Q: What does optB88-vdW//rev-vdW-DF2 give for the reaction MoHCp(CO)3* → MoH(cyclo[CCHCHCHCH])(CO)3* + H* on Mo(110) precovered with 9.1 CO per nm² (1.75 nm² cell) (remark: the same calculation in rev-vdW-DF2 missed its lab check on clean surfaces' barriers; the barrier may be too high, as the path starts above the reactants' lowest state; a lower path, on which other bonds change too, may exist; any barrier to entering the layer is left out)?
A: The transition-state level on the energy profile, with the gas-phase reactant as zero is -1.01 eV.

Q: What does rev-vdW-DF2 give for the reaction RuCp2* → Ru(cyclo[CCHCHCHCH])(Cp)* + H* on Ru(10-15) precovered with 1.8 (Cp) per nm² (1.69 nm² cell) (remark: this method missed its lab check on clean surfaces' barriers)?
A: The transition-state level on the energy profile, with the gas-phase reactant as zero is -2.22 eV.

Q: What does optB88-vdW//rev-vdW-DF2 give for the CH3OH* → CH2OH* + H* step on the (111) facet of Rh precovered with 1.3 hfac per nm² (1.57 nm² cell, hfac: hexafluoroacetylacetonate) (remark: the same calculation in rev-vdW-DF2 missed its lab check on clean surfaces' barriers; any barrier to entering the layer is left out)?
A: The transition-state level on the energy profile, with the gas-phase reactant as zero is -0.35 eV.

Q: What does RPBE//rev-vdW-DF2 give for the dissociation of adsorbed CH3OH into adsorbed CH3O and H on Ir(211) with 1.6 preadsorbed Cp ligands per nm² (1.82 nm² cell) (remark: any barrier to entering the layer is left out)?
A: The transition-state level on the energy profile, with the gas-phase reactant as zero is 0.42 eV.